DFT results

Task: estimate the rev-vdW-DF2 result for HI adsorbed on Si-terminated NiSi2(111) precovered with 15.6 Si per nm² (1.15 nm² cell) (remark: an adsorbed state may be short-lived).
Answer: r(I–H) within the adsorbate 1.65 Å